Simulation summary

## hexagonal caesium cadmium bromide(10-10) surface, 13.2 Å thick film
GGA-PBE results
E<sub>surf</sub>: 0.1 J/m²

## CrFeTe2 [P-3m1], (10-10) surface, 3.5 Å film
GGA-PBE results
remark: doubtful: it includes the strain energy of another functional's geometry
E<sub>surf</sub>: 0.4 J/m²

## Pt2GeSi [Pmc21], (010) surface, 18.2 Å film
GGA-PBE results
E<sub>surf</sub>: 1.6 J/m²

## niobium phosphide (NbP) [P-6m2], (11-20) face, 8.2 Å thick film
MS2 results
remark: doubtful: it includes the strain energy of another functional's geometry
E<sub>surf</sub>: 2.6 J/m²

## intermetallic Zr<sub>2</sub>Ni(101) surface [I4/mcm], 4.0 Å thick film
GGA-PBE results
remark: doubtful: it includes the strain energy of another functional's geometry
E<sub>surf</sub>: 1.9 J/m²

## Zn<sub>2</sub>Hg<sub>3</sub>Se<sub>2</sub>Te<sub>3</sub>(11-20) surface [R3m], 6.7 Å thick film
DFT-LDA results
remark: doubtful: it includes the strain energy of another functional's geometry
E<sub>surf</sub>: 0.4 J/m²

## CaZn<sub>2</sub>Ge<sub>2</sub> (calcium zinc germanide) [P4/nmm], (100) face, 4.2 Å thick film
PET-OMAD-S (machine-learned potential) results
E<sub>surf</sub>: 0.8 J/m²

## rhodium metal (Rh), (110) face, 4.0 Å thick film
DFT-LDA results
remark: doubtful: it includes the strain energy of another functional's geometry
E<sub>surf</sub>: 3.0 J/m²